Crystal, Symmetry, Functional, Remark, Result
Mn3O4F2, P-1, r2SCAN+U, -, elastic stiffness C45 37.3 GPa; elastic stiffness C46 11.3 GPa; elastic stiffness C56 32.7 GPa
K2SmP2S7, C2, r2SCAN+rVV10, -, elastic stiffness C44 1.0 GPa; elastic stiffness C55 2.8 GPa; elastic stiffness C66 14.5 GPa; elastic stiffness C15 3.8 GPa; elastic stiffness C25 2.9 GPa; elastic stiffness C35 3.8 GPa
triclinic ordered TiGe0.25Si1.75, P-1, r2SCAN, -, elastic stiffness C44 106 GPa; elastic stiffness C55 137 GPa; elastic stiffness C66 125 GPa; elastic stiffness C14 -10.3 GPa; elastic stiffness C15 0.1 GPa; elastic stiffness C16 0.0 GPa
MgZn2N2, P-3m1, r2SCAN, -, elastic stiffness C11 273 GPa; elastic stiffness C12 108 GPa; elastic stiffness C13 91.0 GPa; elastic stiffness C33 194 GPa; elastic stiffness C44 76.2 GPa; elastic stiffness C14 -45.9 GPa
triclinic C10H11FINO2, P-1, r2SCAN+rVV10, -, elastic stiffness C24 -0.8 GPa; elastic stiffness C25 -1.8 GPa; elastic stiffness C26 0.7 GPa; elastic stiffness C34 -4.6 GPa; elastic stiffness C35 4.8 GPa; elastic stiffness C36 -5.9 GPa
Nb2WFe, P4/mmm, r2SCAN, -, elastic stiffness C11 319 GPa; elastic stiffness C12 141 GPa; elastic stiffness C13 133 GPa; elastic stiffness C33 323 GPa; elastic stiffness C44 52.2 GPa; elastic stiffness C66 42.0 GPa
tetragonal In3Pd12Mn, P4/mmm, r2SCAN, -, elastic stiffness C11 190 GPa; elastic stiffness C12 144 GPa; elastic stiffness C13 149 GPa; elastic stiffness C33 188 GPa; elastic stiffness C44 74.9 GPa; elastic stiffness C66 68.5 GPa
orthorhombic Ga2TaZr3, Fmm2, r2SCAN, -, elastic stiffness C11 240 GPa; elastic stiffness C12 90.0 GPa; elastic stiffness C13 85.4 GPa; elastic stiffness C22 222 GPa; elastic stiffness C23 70.0 GPa; elastic stiffness C33 234 GPa
monoclinic AuPdLa2, P21/m, r2SCAN, -, elastic stiffness C46 0.8 GPa
FeAs2O, Pmc21, r2SCAN+rVV10, elastically unstable, elastic stiffness C44 5.6 GPa; elastic stiffness C55 27.8 GPa; elastic stiffness C66 -5.2 GPa
monoclinic In4P6S18, P21/c, r2SCAN+rVV10, -, elastic stiffness C11 32.1 GPa; elastic stiffness C12 8.3 GPa; elastic stiffness C13 10.6 GPa; elastic stiffness C22 96.5 GPa; elastic stiffness C23 24.3 GPa; elastic stiffness C33 78.7 GPa
orthorhombic FeYB14, Imma, r2SCAN, -, elastic stiffness C11 493 GPa; elastic stiffness C12 90.7 GPa; elastic stiffness C13 88.3 GPa; elastic stiffness C22 405 GPa; elastic stiffness C23 86.3 GPa; elastic stiffness C33 515 GPa
monoclinic Pd2RhY8, C2/m, r2SCAN, -, elastic stiffness C11 87.5 GPa; elastic stiffness C12 39.0 GPa; elastic stiffness C13 51.8 GPa; elastic stiffness C22 95.8 GPa; elastic stiffness C23 43.1 GPa; elastic stiffness C33 92.0 GPa
orthorhombic Rb3O4F, Immm, r2SCAN, -, elastic stiffness C11 37.6 GPa; elastic stiffness C12 26.1 GPa; elastic stiffness C13 7.9 GPa; elastic stiffness C22 47.0 GPa; elastic stiffness C23 8.8 GPa; elastic stiffness C33 47.8 GPa
NiPt3Al, Cmcm, r2SCAN, -, elastic stiffness C44 98.5 GPa; elastic stiffness C55 127 GPa; elastic stiffness C66 103 GPa
Ba4CaCu2O6(CO3), Amm2, r2SCAN, "Its Cu is formally divalent, but has no moment here. Opposed spins weren't tried, and may lie lower and have a far wider gap, so this state and its values may be false", elastic stiffness C44 36.5 GPa; elastic stiffness C55 29.7 GPa; elastic stiffness C66 14.1 GPa